Calculated properties

With PBEsol, we obtain for AsHS2 (110) [Pna21, no. 33] an ionization potential of 5.37 eV.
With r²SCAN, from the Fermi surface, we obtain for Zr4AlC3 [P63/mmc, no. 194] a directionally averaged Drude plasma energy of 3.09 eV.
Calculations on KNi2Ga9 [P6/mmm, no. 191] with r2SCAN yield a density ρ of 6.16 g/cm³, an energy above the convex hull of competing phases of 46 meV/atom, a cohesive energy Ec of 3.21 eV per atom and a N(EF) of 0.28 per eV per atom.
Calculations on SmBS3 [Pna21, no. 33] with r2SCAN yield an E_f of -1.46 eV per atom.
Calculations on LiSn4Se8 [F-43m, no. 216] with r2SCAN yield a theoretical electronic band gap of 0.00 eV.
Calculations on Cd2ZnSe2S [Cm] with HSE06 yield a theoretical minimum direct band gap of 1.87 eV and a theoretical E_gap with SO coupling of 1.78 eV.
With r2SCAN, we obtain for La2Sc2Si2O [I4/mmm, no. 139] a largest local moment of 0.18 Bohr magnetons, a spontaneous magnetization of 0.13 T and an absolute value of the spin polarization at EF of 38 %.
Calculations on X1-Gd2SiO5 with r2SCAN yield a G of 58 GPa and a modulus of elasticity in tension of 152 GPa.
Calculations on Y2Zn2Te [P-6m2, no. 187] (wavelength: 633, thickness: 10) with r²SCAN+rVV10 yield a minimum ħω_p over polarizations of 2.07 eV, a plasma frequency anisotropy ωp,mid/ωp,max along the principal axes of 1, a power reflection coefficient at 633 nm of 31 %, a Q_LSP (−ε′/ε″) at 633 nm of 0.00, a CIELAB L* of 58 and a redness (a*) of 8.
With r2SCAN, we obtain for VZn (100) [P4/mmm, no. 123] a γ_surf of 2.28 J m⁻².
Calculations on V3Al2O [P4132, no. 213] (temperature: 300) with Boltzmann equation in PBEsol yield a mean relative phonon linewidth at room temperature (BTE, PBEsol) of 2.00 % and a fraction of lattice thermal conductivity due to wave-like tunneling at room temperature from the Boltzmann transport equation with PBEsol of 13.00 %.
Calculations on Ca2Zn3TeS4 [I-4m2, no. 119] with HSE06 yield a theoretical electronic band gap of 1.57 eV.